Computed values

LDA predicts that AlN (wurtzite), In content 8.33% of cation sites (stress-free, one quasi-random Al44In4N48 cell) (remark: the same calculation in r2SCAN+rVV10 missed its lab check) has a thickness-mode electromechanical coupling coefficient kt² of 7.1 %.